compound & symmetry & system & expt. & functional & result \\
\hline
bismuth indium sulfide (BiIn2S4) & P4/nnc, No. 126 & - & - & r2SCAN meta-GGA & crystal density 4.76 g/cc; formation energy ΔE_cp relative to the most competing phases 22 meV/atom; E_coh per atom 3.33 eV/atom \\
rhombohedral lanthanum orthoferrite & R-3c, No. 167 & - & LaFeO3 (orthorhombic perovskite, Pbnm setting, Pnma): density 6.656 g/cm³ (X-ray density) & r²SCAN+U & crystal density 6.63 g/cc; formation energy ΔE_cp relative to the most competing phases 6 meV/atom \\
Th-Fe-Co compound ThFe4Co & P-6m2, No. 187 & - & - & r2SCAN meta-GGA & crystal density 9.40 g/cc; formation energy ΔE_cp relative to the most competing phases 65 meV/atom; E_coh per atom 4.91 eV/atom; electronic DOS g(E_F) 0.62 per eV per atom \\
copper chromate & Cmcm, No. 63 & - & - & DFT (PBEsol) & crystal density 4.32 g/cc; electronic DOS g(E_F) 0.43 per eV per atom \\
Sn4In8TiMg3As16 & I-4m2, No. 119 & - & - & r²SCAN+rVV10 & crystal density 5.08 g/cc; formation energy ΔE_cp relative to the most competing phases 53 meV/atom; E_coh per atom 3.30 eV/atom \\
zinc hafnium nitride (ZnHfN2) & R-3m, No. 166 & spin-unpolarized & - & r2SCAN meta-GGA & crystal density 10.14 g/cc; E_coh per atom 5.42 eV/atom \\
Ti-W-Pd compound Ti2WPd & Fm-3m, No. 225 & - & - & r2SCAN meta-GGA & crystal density 10.35 g/cc; E_coh per atom 5.63 eV/atom; electronic DOS g(E_F) 0.36 per eV per atom \\
cerium palladium copper silicide (CePdCuSi2) & I-4m2, No. 119 & - & - & r2SCAN meta-GGA & crystal density 7.11 g/cc; formation energy ΔE_cp relative to the most competing phases 1 meV/atom; E_coh per atom 5.04 eV/atom; electronic DOS g(E_F) 0.61 per eV per atom \\
barium titanium oxide (Ba4Ti4O11) & P4/mmm, No. 123 & - & - & r2SCAN meta-GGA & crystal density 5.91 g/cc; formation energy ΔE_cp relative to the most competing phases 26 meV/atom; E_coh per atom 6.34 eV/atom; electronic DOS g(E_F) 0.28 per eV per atom \\
lanthanum aluminum germanide (La2Al2Ge) & Cmcm, No. 63 & - & - & r2SCAN meta-GGA & crystal density 5.19 g/cc; formation energy ΔE_cp relative to the most competing phases 2 meV/atom; E_coh per atom 4.51 eV/atom; electronic DOS g(E_F) 0.40 per eV per atom \\
yttrium palladium germanide (Y2Pd2Ge3) & Cmcm, No. 63 & - & - & r2SCAN meta-GGA & crystal density 7.55 g/cc; formation energy ΔE_cp relative to the most competing phases 4 meV/atom; E_coh per atom 4.92 eV/atom; electronic DOS g(E_F) 0.44 per eV per atom \\
magnesium selenate & Cmcm, No. 63 & - & - & r2SCAN meta-GGA & crystal density 3.84 g/cc; formation energy ΔE_cp relative to the most competing phases -65 meV/atom; E_coh per atom 4.15 eV/atom \\
gallium tin fluoride (GaSnF5) & C2/c, No. 15 & - & - & r2SCAN meta-GGA & crystal density 4.81 g/cc; formation energy ΔE_cp relative to the most competing phases 20 meV/atom; E_coh per atom 4.17 eV/atom \\
La-Cu-Ga compound LaCu2Ga2 & I4/mmm, No. 139 & - & - & r²SCAN+rVV10 & crystal density 7.41 g/cc; formation energy ΔE_cp relative to the most competing phases 17 meV/atom; E_coh per atom 4.19 eV/atom; electronic DOS g(E_F) 0.54 per eV per atom \\
zirconium nickel arsenide (Zr2NiAs) & P21/m, No. 11 & - & - & r2SCAN meta-GGA & crystal density 7.43 g/cc; formation energy ΔE_cp relative to the most competing phases -17 meV/atom; E_coh per atom 5.65 eV/atom; electronic DOS g(E_F) 0.62 per eV per atom \\
HgAg2GeSe4 & I-4, No. 82 & - & - & r²SCAN+rVV10 & crystal density 6.39 g/cc; formation energy ΔE_cp relative to the most competing phases 16 meV/atom; E_coh per atom 2.97 eV/atom \\